Formula  Space group  Method  Remark  Bulk modulus [GPa]  observed
Mg4SSe2Te  P-4m2  PET-MAD-S 1.6 (machine-learned potential)  -  47  -
Cu4MgS3Te2  R3m, rhombohedral  MACE-MPA-0 (machine-learned potential)  -  56  -
ordered PbS0.4Se0.6  R-3m, rhombohedral  PET-OMAD-S (machine-learned potential)  -  50  -
strontium gold oxide Sr2AuO4  I4/mmm, tetragonal  PBEsol  -  122  -
ordered Mg1.5Zn0.5PtSi  P3m1, trigonal  PET-OMat-S (machine-learned potential)  -  104  -
PtAuIn2  P-3m1  PET-OMat-S (machine-learned potential)  -  74  -
vanadium aluminum tin carbide V4AlSnC2  P-6m2, hexagonal  PET-MAD-S 1.6 (machine-learned potential)  -  151  -
intermetallic V3Mn6Zn2Cd  Cmmm, orthorhombic  PBEsol  doubtful  156  -
Be5Zn  F-43m  PBEsol  -  120  -
calcium tantalum oxide CaTa2O6  C2/m, monoclinic  PET-OMAD-S (machine-learned potential)  -  101  -
WRuIrCo  Pmmm  HSE06  -  352  -
Zn3Sn2SiP6  C2  PET-OMat-S (machine-learned potential)  -  70  -
barium copper germanide BaCuGe3  I4mm, tetragonal  rev-vdW-DF2  -  56  -
LiCdSBr  P3m1  PET-OMat-S (machine-learned potential)  -  32  -
AlBPSb  P3m1  SevenNet-l3i5 (machine-learned potential)  -  79  -
intermetallic AlLa2  P4/mmm, tetragonal  HSE06  -  36  -
TaRhAu2  P4/mmm  PBEsol  -  230  -
ordered Cs0.5Rb0.5KS  P4mm, tetragonal  PET-MAD-S 1.6 (machine-learned potential)  -  18  -
niobium cobalt silicide NbCoSi  F-43m, cubic  BEEF-vdW  -  190  -
barium tin sulfide Ba3SnS4  Pmm2, orthorhombic  PBEsol  -  42  -
GaScSb2S6  Pm, monoclinic  r2SCAN  doubtful: it relaxed to a cell whose proportions differ from the given one's by over 8%  21  -
titanium gallium nitride Ti2GaN  R-3m, rhombohedral  PBEsol  -  167  Ti2GaN (hexagonal): bulk modulus 189 GPa (from compression to about 50 GPa)
intermetallic Co3Ag2Ru3  P3m1, trigonal  PET-OMat-S (machine-learned potential)  not the ground state  176  -
In5NP4  I-4  PBEsol  -  76  -